When delafossite CoPtO2 (+1.2% equibiaxial strain in (0001)) is calculated with vdW-DF-cx, the atomic volume is 10 A^3/atom.